compound  space group  system  theory  result
PbSrTi2O6  Fm-3m  -2% uniaxial strain along [001]  PBEsol  energy relative to the unstrained cell 4.588 meV/atom; uniaxial stress, positive in tension -6.045 GPa
Pd1 Pt1 Si2  P2₁/m  [010] axis strained uniaxially by -1%  PBEsol  energy relative to the unstrained cell 0.617 meV/atom; uniaxial stress, positive in tension -1.107 GPa
Al3 As2 Ga2 P3  R3m  [0001] axis strained uniaxially by +2.25%  MACE-MPA-0 (machine-learned potential)  energy relative to the unstrained cell 4.545 meV/atom; uniaxial stress, positive in tension 2.971 GPa
cubic BaZrO₃  Pm3̄m  [001] axis strained uniaxially by +0.75%  rigid-ion Morse (force field)  energy relative to the unstrained cell 0.867 meV/atom; uniaxial stress, positive in tension 2.474 GPa
Mg2 N4 Si1 Sn1  I4̄  under biaxial strain of -3% in the (100) plane  MACE-MPA-0+D3(BJ) (machine-learned potential)  energy relative to the unstrained cell 13.55 meV/atom; mean in-plane stress, positive in tension -6.053 GPa
Ge2 Si1  P3m1  under biaxial strain of +4.5% in the (0001) plane  SevenNet-l3i5 (machine-learned potential)  energy relative to the unstrained cell 35.93 meV/atom; mean in-plane stress, positive in tension 5.265 GPa
Li5 O5 Ta1  C2/m  +1.6% strain along the [100] axis, no transverse cell relaxation  PBE  energy relative to the unstrained cell 0.996 meV/atom; uniaxial stress, positive in tension 2.503 GPa
O25 P6 Si5  R3̄  (0001) in-plane biaxial strain of +3.6%, no out-of-plane cell relaxation  PET-OMat-S (machine-learned potential)  energy relative to the unstrained cell 16.96 meV/atom; mean in-plane stress, positive in tension 6.193 GPa
Co1 Cu1 Fe2  P2/m  (001) in-plane biaxial strain of +3.6%, no out-of-plane cell relaxation  EAM (force field)  energy relative to the unstrained cell 27.22 meV/atom; mean in-plane stress, positive in tension 9.377 GPa
Mo1 W3  R3̄m  (112̄0) in-plane biaxial strain of +3.6%, no out-of-plane cell relaxation  PET-MAD-S 1.6 (machine-learned potential)  energy relative to the unstrained cell 62.95 meV/atom; mean in-plane stress, positive in tension 16.55 GPa
Mo1 S2 Se2 W1  P6̄m2  under biaxial strain of +1.2% in the (0001) plane  rev-vdW-DF2  energy relative to the unstrained cell 4.398 meV/atom; mean in-plane stress, positive in tension 2.937 GPa
Cu1 O2 Sn1  -  two-dimensional crystal, ε_biax = -0.75% in plane  PET-MAD-S 1.6 (machine-learned potential)  energy relative to the unstrained cell 1.479 meV/atom; mean in-plane stress, positive in tension -0.892 N/m
N5 Sc3 Y2  C2/m  under biaxial strain of +0.75% in the (001) plane  MACE-MPA-0+D3(BJ) (machine-learned potential)  energy relative to the unstrained cell 1.919 meV/atom; mean in-plane stress, positive in tension 3.211 GPa
CrB4  Immm  +2% biaxial strain in the (010) plane  PET-OMAD-S (machine-learned potential)  energy relative to the unstrained cell 13.05 meV/atom; mean in-plane stress, positive in tension 14.04 GPa
Ga1 In3 Se4  P3m1  (0001) in-plane biaxial strain of +2%, no out-of-plane cell relaxation  PBE+D3(BJ)  energy relative to the unstrained cell 5.273 meV/atom; mean in-plane stress, positive in tension 1.638 GPa
As2 In5 P1 Sb2  R3m  under biaxial strain of +1% in the (0001) plane  MACE-MPA-0 (machine-learned potential)  energy relative to the unstrained cell 1.787 meV/atom; mean in-plane stress, positive in tension 0.901 GPa